When InGa2AuP4 (P-42m) is calculated with PET-OMat-S (machine-learned potential), the lowest optical phonon frequency at Γ (imaginary shown as negative) is 57.25 cm⁻¹. When CdF6Mo (R-3) (+1.6% biaxial strain parallel to (0001)) is calculated with WC, the computed band gap is 0.0 eV.